First-principles data

Ti2N (P4_2/mnm, tetragonal), point defect Pd_N, chemical-potential range limited by precipitation of the pure elements or by vacancies forming spontaneously, without other compounds as competing phases by RPBE on r2SCAN geometries (remark: not checked against measurements) -> Pd impurity formation energy in the Ti-rich limit, referenced to bulk Pd 2.88 eV, Pd impurity formation energy in the N-rich limit, referenced to bulk Pd 6.43 eV
NiAl (Pm-3m, cubic), point defect Be_Al by RPBE on r2SCAN geometries (remark: not checked against measurements) -> dissolution energy of Be with elemental bulk Be and Al as reference states 0.75 eV
TiSi2 (Fddd, orthorhombic), point defect Cr_Ti by r2SCAN (remark: not checked against measurements) -> dissolution energy of Cr with elemental bulk Cr and Ti as reference states 1.29 eV
OsAl (Pm-3m, cubic), point defect Ni_Os by r2SCAN (remark: not checked against measurements) -> dissolution energy of Ni with elemental bulk Ni and Os as reference states -0.52 eV
NbB2 (P6/mmm, hexagonal), point defect Si_i by r2SCAN (remark: not checked against measurements; the ideal crystal is unstable in this method; it pushes an atom of B off its site) -> Si defect formation energy (reference: elemental bulk Si) 7.69 eV
Mo3Al (Pm-3n), Mg on Al's site, rich limits set by the pure elements or spontaneous vacancies, ignoring other compounds by optB86b-vdW on r2SCAN geometries (remark: not checked against measurements) -> Mg impurity formation energy in the Mo-rich limit, referenced to bulk Mg 0.87 eV, Mg impurity formation energy in the Al-rich limit, referenced to bulk Mg 1.78 eV
interstitial Zr in a-SiN:H with 20 at.% H, charge state +2, EF at midgap, averaged over the lowest-energy site of each cell by PBEsol on r2SCAN geometries (remark: not checked against measurements; the glass is a bond-switching model) -> formation energy in the Zr-rich limit (bulk Zr reference) 0.22 eV, solution energy (atomic Zr reference) -6.57 eV
IrSi (Pnma, orthorhombic), point defect Sb_Ir by r2SCAN (remark: not checked against measurements) -> dissolution energy of Sb with elemental bulk Sb and Ir as reference states 3.16 eV